First-principles data

Compound & Symmetry & System & Functional & Result \\
\hline
Fe5Pt4Ni & P4/mmm & -1.5% uniaxial strain along [001] & PET-OMat-S (machine-learned potential) & energy relative to the unstrained cell 1.690 meV/atom; uniaxial stress, positive in tension -2.729 GPa \\
In2GaTe2S & P4mm & at 4 GPa & LAK & density of states within about 0.2 eV of the Fermi level 0.347 states/eV per atom \\